MoO₂I₂(ads) → MoO₂I(ads) + I(ads) on Mo(110) at a C precoverage of 8.9 nm⁻² (simulation cell of 1.12 nm² in the surface plane) was studied in harmonic transition-state theory on rev-vdW-DF2 (remark: this method missed its lab check on clean surfaces' barriers; the surface itself rearranges; the layer rearranges into a higher form than its reference, and a lower one may exist; the layer has a lower arrangement that the search missed; may include a further rebuilding of the surface), where its log10(k_rev/s⁻¹) at 300 °C, per site at unit coverages equals 7.8. An added P atom (bonded to 2 Si at 2.20 to 2.21 Å with an angle of 104°; 0.4 Å into the Si from the interface) at a Si dangling bond (backed by two Si and one O) with P in place of the Si (charge -2; 0.4 Å into the Si from the interface) in a stack of HfO2 on Si(001) was studied in HSE06 (remark: one small model of the interface; includes a wider rearrangement of the stack), where its ground-state intrinsic atomic orbital charge q_IAO of P equals -0.53 e. Within LAK on r2SCAN geometries, a Zn atom (bonded to 4 O; 2.96 Å from the defect) at an O vacancy (charge +2; the missing O was bonded to 2 Ga and 1 Zn; nearest metals Zn at 2.3 Å, Ga at 2.9 Å, Ga at 2.9 Å, Zn at 3.0 Å and Zn at 3.2 Å) in a-GaZnO (Ga:Zn = 1:5) (remark: such values missed their lab check; a learned potential made the glass; includes a lasting rearrangement of the glass) is found to have a nuclear quadrupole coupling constant C_Q of ⁶⁷Zn of 50.0 MHz. Within RPBE//r2SCAN+rVV10, the etch step CCl4(g) → CCl3 (on 1 Sr) + Cl (on 2 Sr), where the CCl3 is held only through its Cl, with no bond from its C to the surface (CCl4 breaking its C-Cl bond) on bare tetragonal SrTiO3(001), SrO-ended (1.21 nm² cell) (remark: not checked against measurements; the path was followed in a higher electronic state) is found to have an E(product) − E(separated reactants) of 0.90 eV. Within HSE06, S at a substitutional site complexed with Te at a substitutional site (S_{Si}–Te_{Si}) in c-elemental silicon (global-minimum configuration found for each charge state) is found to have a defect level E(+2/+1) − Ev, hydrostatic strain with ΔV/V₀ = -1.5% of 0.782 eV, a defect level E(+2/+1) − Ev, hydrostatic strain with ΔV/V₀ = +1.5% of 0.808 eV, an ε(+2/+1) − E_VBM at -2% (001) biaxial strain, lowest-energy orientation of 0.614 eV, an ε(+2/+1) − E_VBM at +2% (001) biaxial strain, lowest-energy orientation of 0.581 eV, a (+2/+1) charge transition level above the VBM at -1% strain under uniaxial stress along [110], most favorable defect orientation of 0.721 eV and a (+2/+1) charge transition level above the VBM at +1% strain under uniaxial stress along [110], most favorable defect orientation of 0.779 eV. Zn solute at the (11-21)[1-100] STGB in hcp Ru (substitutional at Ru site, 2.39 solute atoms/nm²) was studied in PBEsol + Landauer transport (remark: the same calculation in r2SCAN missed its lab check on pure metals' clean boundaries; may not be converged), where its solute-induced increase in specific grain boundary resistance equals 0.121 fΩ m², its resistance-area product equals 0.518 fΩ m², its average reflection probability R equals 44.7 % and its Landauer conductance per unit area equals 0.8628 ×10¹⁵ S/m². Mg on Ga's site next to O on As's site in zinc-blende GaAs (F-43m) (in its lowest form at each charge) was studied in HSE06, where its defect relaxation volume for q = 0 equals -10.3 Å^3, its biaxial strain coefficient of the defect formation energy ((001) plane, tensile positive), lowest value over all orientations, charge state 0 equals 39 meV/%, its maximum dE_f/dε over defect orientations for biaxial tensile strain in the (001) plane, charge state 0 equals 82 meV/%, its minimum ∂E_form/∂ε over orientations, uniaxial tension along [110] with lateral relaxation, charge state 0 equals -11 meV/% and its strain sensitivity of the defect formation energy under [110] uniaxial tensile stress, signed maximum over orientations (q = 0) equals 76 meV/%. An In atom (bonded to 6 O; to 5 O without the defect; 2.67 Å from the defect) at interstitial H (charge +1; as a hydroxyl; nearest metals Zn at 2.4 Å, In at 2.7 Å, In at 2.7 Å, In at 2.8 Å and Zn at 2.9 Å) in amorphous mixed oxide of indium, gallium and zinc in the atomic proportions 2:1:2 was studied in r²SCAN (remark: such values missed their lab check, which had only other elements; a learned potential made the glass), where its ¹¹⁵In quadrupolar coupling constant C_Q equals 197 MHz and its electric field gradient asymmetry parameter equals 0.83. atomic Cl on the Al-terminated NiAl(100) surface (1.5 Cl atoms/nm², most stable site) was studied in rev-vdW-DF2, where its Cl vibrational frequency (lowest of three modes, frozen lattice) equals 30 1/cm, its frequency ν of the second stiffest of the three localized Cl modes with the host held fixed equals 46 1/cm and its Cl vibrational frequency (highest of three modes, frozen lattice) equals 290 1/cm. Sr-doped t-Hf₀.₅Zr₀.₅O₂ (P42/nmc) with 3.12% cation substitution, 1.56% charge-compensating and 3.12% uncompensated O vacancies per O site (stress-free, Zr₁₆Hf₁₅SrO₆₁ SQS supercell, one configuration) was studied in r²SCAN (remark: not checked against measurements; the tetragonal cell is distorted, and is tetragonal only on average), where its calculated energy band gap (counting any defect levels) equals 1.53 eV. Te-site Au in paratellurite (TeO₂) was studied in HSE06 (remark: a further charge may be stable; the carriers may be the host's own; a charge may not be stable), where its lowest value of q among the stable charge states equals -5 e. Within r2SCAN ΔSCF, a Ga atom (with a share of the trapped electrons; neighbours O at 1.91, 1.92, 2.10 and 2.17 Å; nearest metal Ga at 2.40 Å; 4.66 Å from the defect) at interstitial H (charge -1; as a hydroxyl; nearest metals Ga at 2.3 Å, Ga at 2.4 Å, Ga at 2.4 Å, Zn at 2.7 Å and Ga at 3.1 Å) in a-GaZnO (Ga:Zn = 5:1) (remark: not checked against measurements; a learned potential made the glass; metals trap two of the electrons; includes a lasting rearrangement of the glass; without the cell's charged background, about 0.2 eV higher per unit of positive charge) is found to have a Ga 2p XPS binding energy shift vs. the mean over Ga atoms in the defect-free film of -0.44 eV. Within RPBE+D4, Ge at the Cu(111)/bilayer graphene coincidence interface (solute coverage of one atom per 0.66 nm², surface unit cells matched 12:13, relative rotation 16.1°, -1.5% and -1.5% strain on graphene) (remark: the same calculation in r2SCAN missed its lab check; an idealized interface, with no sites tried inside the graphene; its dispersion energy is unsure; its electronic state is unsure) is found to have a per-solute change in Griffith work of fracture with the solute retained on the graphene surface (Rice-Wang theory, negative if embrittling) of 4.01 eV. CdTe (F-43m) with In replacing 1.56% of the Cd atoms (2.3×10²⁰ cm⁻³) (neutral dopants in a periodic supercell, lattice constants fixed at the undoped r2SCAN+rVV10 values, without SOC) was studied in r²SCAN (remark: the same calculation in HSE06 missed its lab check), where its shift of the absorption onset to higher energy on filling the rigid bands of the undoped host with as many electrons equals 0.850 eV, its Drude effective mass of the dopant-free host with as many conduction electrons, modelled with rigid bands equals 0.275 m₀ and its unscreened plasma frequency ħω_p (rigid-band model of the undoped host, same electron density) equals 1.06 eV. SiH₂CH₃* on Ni/Si-terminated NiSi(111) bearing 0.6 pre-adsorbed 1,4-diisopropyl-1,4-diazabutadiene (iPr-dad) molecules per nm² (1.54 nm² cell, iPr-dad: 1,4-diisopropyl-1,4-diazabutadiene) was studied in r2SCAN+rVV10//rev-vdW-DF2 (remark: the same calculation in rev-vdW-DF2 missed its lab check on clean surfaces), where its formation energy w.r.t. CH₄(g) + SiH₄(g) + H₂(g) equals -0.82 eV. Within HSE06-D3(BJ)//r2SCAN+rVV10, the reaction Zr(OCH3)* + F* + CH3OH(g) → Zr(OCH3)2* + HF(g) at a top Zr atom (originally bonded to 6 F; already out on the surface, 6.4 Å from its lattice site) on fluorinated monoclinic ZrO2(-111), with 18.0 F per nm² (in a rebuilt form of the surface, 1.33 nm² cell) (remark: not checked against measurements; includes a rearrangement of the surface; the surface has many rebuilt forms, and lower ones may exist; the surface is metastable, as it has a lower form) is found to have a ligand uptake energy (negative = exothermic) of -0.05 eV. Within r2SCAN+rVV10, the band of the rock of CH3 bonded to Si (mixed with the antisymmetric Si-C stretch of CH3 bonded to Si; the 3rd highest in wavenumber of 3 such; 2 modes per cell) at the reacting site before the step O-SiMe3* + Sn(NMe2)4 → O-Sn(NMe2)3* + SiMe3(NMe2) (earlier: SiMe3(NMe2) binds at O-H and loses NMe2 as HNMe2) on α-cristobalite SiO2(101) with 4.9 single silanols per nm² (1.6 nm² cell) (remark: such values missed their lab check in r2SCAN+rVV10) is found to have an ω_harm (intensity-weighted mean) of 676 1/cm and a harmonic band position after H → D exchange of 518 1/cm. O vacancy with added H near the amorphous La₂O₃/amorphous SiO₂ interface (at a depth of 6.0 Å in amorphous SiO₂ from interface 1) was studied in HSE06 (remark: one site in one model; the passivant doesn't stay bonded at the defect; includes a wider rearrangement of the stack; its depth differs with its charge; this method missed its lab check), where its (+3/+1) charge transition level above the VBM of amorphous La₂O₃ equals 1.74 eV. A surface Hf atom (bonded to 4 O and F, and to 2 F of the adsorbate; 3.3 Å below the adsorbate-free surface's top heavy atom) beside reacted NF3 (split into NO (with O from the slab, with no bond to the surface) and 3 × F (on Hf)) on a-HfO₂ with F coverage of 6.7 nm⁻² (coverage = 0.84/nm2) was studied in r2SCAN ΔSCF on r2SCAN+rVV10 geometries (remark: its lab check passed, but had no case like this; one small patch, and a learned potential made the glass; the surface is metastable, as it has a lower form; its calibration, in a metal, may not carry over; other products may be lower; less sure for a transition metal in a compound), where its binding energy Eb of the hafnium 4f7/2 level with respect to the vacuum level of the surface without adsorbates (calibrated to one measured line) equals 22.27 eV. La substituting for Ga (La_{Ga}) in wurtzite gallium mononitride (defect charge +1, spin moment 1 μB, 1×10²⁰ defects per cm³, phonon-electron scattering not included) was studied in HSE06 (partly with r2SCAN force constants) + T-matrix and Boltzmann transport (remark: the same calculation in r2SCAN missed its lab check on dopants that give free carriers; the defect's scattering is probably a little low; leaves out scattering by the defect's spin or reorientation; rough, as its electronic state depends on the k-points), where its average inverse relaxation time for phonon-defect scattering at 1 THz (force-constant change ΔK only) equals 0.53 ns⁻¹, its average inverse relaxation time for phonon-defect scattering at 1.5 THz (force-constant change ΔK only) equals 4.0 ns⁻¹, its average inverse relaxation time for phonon-defect scattering at 2 THz (force-constant change ΔK only) equals 45 ns⁻¹, its average inverse relaxation time for phonon-defect scattering at 3 THz (force-constant change ΔK only) equals 130 ns⁻¹, its average inverse relaxation time for phonon-defect scattering at 4 THz (force-constant change ΔK only) equals 78 ns⁻¹ and its average inverse relaxation time for phonon-defect scattering at 6 THz (force-constant change ΔK only) equals 59 ns⁻¹. Within r²SCAN, an O atom (bonded to 2 In and 2 Ga; 3.54 Å from the defect) at interstitial H (charge -1; as a hydroxyl; nearest metals Ga at 2.3 Å, Ga at 2.5 Å, In at 2.5 Å, Ga at 2.9 Å and In at 3.0 Å) in a-InGaO (In:Ga = 1:2) (remark: such values missed their lab check; a learned potential made the glass; metals trap two of the electrons, and in HSE06 such forms are almost never as stable as charge +1; includes a lasting rearrangement of the glass) is found to have a ¹⁷O C_Q of -2.05 MHz and an electric field gradient asymmetry parameter of 0.58. Within harmonic transition-state theory on rev-vdW-DF2, the surface reaction Rh(cyclo[C(CHCH₃)CHCHCHCH])_ads → Rh_ads + cyclo[C(CHCH₃)CHCHCHCH]_ads on Rh(100) (remark: this method missed its lab check on barriers; an adsorbate's ring lies on the surface, and has nearly left its metal; DFT didn't follow the whole path) is found to have a base-10 logarithm of the forward reaction rate constant in s⁻¹ at 200 °C of 6.6, a base-10 logarithm of the forward reaction rate constant in s⁻¹ at 300 °C of 7.6 and a base-10 logarithm of the forward reaction rate constant in s⁻¹ at 400 °C of 8.4. substitutional W on an Ga site near the amorphous HfO₂/amorphous InGaZnO₄ interface (at a depth of 1.4 Å in amorphous InGaZnO₄ from interface 1) was studied in HISS (remark: one site in one model; one charge is only metastable; includes a wider rearrangement of the stack), where its (+2/+1) charge transition level above the VBM of amorphous InGaZnO₄ equals 5.29 eV and its (+2/0) charge transition level above the VBM of amorphous InGaZnO₄ equals 4.66 eV. Within RPBE//r2SCAN+rVV10, the etch step F(g) → F (on its neighbour Si), with the surface's C-Si parted (the first reaction of F• near the C-Si back bond of (*Si)3CF) on 4H-SiC(000-1), with one F on each top C atom (0.98 nm² cell) (remark: r2SCAN+rVV10 missed its lab check on barriers; another bond may react more easily; on the hexagonally stacked one of this polytype's two terraces; semilocal DFT tends to lower or remove radicals' barriers) is found to have an activation energy Ea, referenced to the adsorbed state of 0.21 eV, an ETS − E_separated reactants of 0.11 eV and an activation barrier in the reverse direction of 1.97 eV. Within PBEsol, Ga/Sb co-substituted rutile TiO₂ (1 Ga and 1 Sb per 16 f.u., each replacing one Ti) (minimum-energy configuration among those tried, full stress relaxation, space group 42, ideal-rutile a ≤ b, no domain walls, at 0 K, fixed strain) (remark: the same calculation in r2SCAN+rVV10 missed its lab check; the cell is polar, so this may be a frozen ferroelectric's response; its symmetry isn't settled; undoped rutile TiO2 comes out much too soft) is found to have a large-signal εr (E ∥ b, ±1 MV/cm) of 208, a b-axis polarisation at 1 MV/cm relative to zero field of 18.31 μC/cm2 and an energy storage density at 1 MV/cm along b of 5.84 J/cm³. An O atom (of a hydroxyl; neighbours Ga at 1.90 Å (which has 4 O), In at 2.25 Å (6 O); H at 0.979 Å; 0.98 Å from the defect) at interstitial H (charge -1; as a hydroxyl; nearest metals Ga at 2.5 Å, In at 2.6 Å, In at 2.6 Å, Ga at 2.6 Å and In at 3.1 Å) in amorphous mixed oxide of indium, gallium and zinc in the atomic proportions 3:1:1 was studied in r²SCAN (remark: such values missed their lab check; a learned potential made the glass; metals trap two of the electrons, and in HSE06 such forms are almost never as stable as charge +1), where its ¹⁷O C_Q equals -6.01 MHz and its electric field gradient asymmetry parameter equals 0.49. The reaction Si-H + CH3OH → Si-OCH3 + H2 of one molecule with one Si-H bond in Si₄₀C₄₄H₆₀ model of a-SiC:H at 42 at% H (average of 3 typical bonds) was studied in PBE0-D3(BJ) on r2SCAN+rVV10 geometries (remark: barely checked against measurements; the glass is a bond-switching model; probably about 0.2 eV too low, to judge by coupled cluster on molecules), where its saddle-point energy (isolated molecule + pristine glass taken as zero) equals 2.50 eV and its activation energy relative to the molecule's lowest-energy state next to the bond equals 2.31 eV. extra O atom at an interstitial site near the SiO₂/Si₃N₄ interface (on the a-Si₃N₄ side, 1.4 Å from interface 2, bonds to Si: 2 at charge +2, 2 at charge -2) was studied in HSE06 (remark: one site in one model; a metastable level; the glass itself may hold the carrier; its depth differs with its charge; this method missed its lab check), where its (-1/-2) charge transition level above the VBM of amorphous Si₃N₄ equals 0.68 eV, its (-1/-2) charge transition level below the CBM of amorphous Si₃N₄ equals 3.76 eV, its (-1/-2) charge transition level above the VBM of amorphous SiO₂ equals 3.01 eV and its (-1/-2) charge transition level below the CBM of amorphous SiO₂ equals 4.46 eV. The reaction Ga(C2H5)2* + F* + C2H6(g) → Ga(C2H5)3* + HF(g) at a top Ga atom (originally bonded to 6 F) on GaF3(01-12) at its sixfold site (2.01 nm² cell) was studied in ωB97M-V//r2SCAN+rVV10 (remark: not checked against measurements; a state may be metastable), where its ligand uptake energy (negative = exothermic) equals 1.16 eV. Si(OH)F₂–OSiH₃ + H₃O⁺(aq) (Si–O acid hydrolysis, SiO₂ cluster model) (associative pathway, 2 additional explicit waters, etchant concentration 1 mol/L) was studied in ωB97M-V/SMD//B3LYP-D4 (remark: this method missed its lab check; the change with temperature is unreliable; probably too high, as the hydronium must stay beside the bond), where its activation free energy at 80 °C (largest rise from the reactants or any earlier minimum) equals 87.2 kJ mol⁻¹, its log10 k (Eyring, per bond, k in s⁻¹, 80 °C, 1 M etchant) equals 0.0, its activation free energy at 160 °C (largest rise from the reactants or any earlier minimum) equals 102.5 kJ mol⁻¹ and its log10 k (Eyring, per bond, k in s⁻¹, 160 °C, 1 M etchant) equals 0.6. Within PBEsol, bismuth- and potassium-codoped perovskite BaZrO₃, 1 Bi and 1 K for Ba per 8 formula units (most stable configuration found, fully relaxed, Pm symmetry, pseudocubic a ≤ b ≤ c, clamped single-domain values at 0 K) (remark: the same calculation in r2SCAN+rVV10 missed its lab check; the cell is polar, so this may be a frozen ferroelectric's response) is found to have a minimum principal static relative permittivity of 36.6, an intermediate principal component of the diagonalized static dielectric tensor of 45.8 and a max. principal static k-value of 51.3. Be substituting for Ga complexed with S substituting for O (Be_{Ga}–S_{O}) in beta-gallia (C2/m) (charge 0, spin 1/2, on the Ga site with 4 O at a mean 1.84 Å and the O site with 3 Ga at a mean 1.91 Å, about Cs symmetry, nucleus: O with 3 Ga at 1.84 to 1.95 Å, 2.89 Å from the atom with the most spin, mean of 2 alike) was studied in HSE06 (remark: this charge is never the stable one), where its net p-electron spin within the atom's projector augmented-wave sphere equals 0.033 electrons.